{"formula": "Au3 cluster on H-terminated Si(111) (one H per top Si atom)", "case": "most stable structure found, including reactions with the surface", "xc": "r2SCAN+rVV10", "remark": "this method missed its lab check; it reacts with the surface, and a lower structure may well be missing", "energy gain per atom on clustering of isolated adatoms (positive if clustering is favourable) [eV]": 1.00}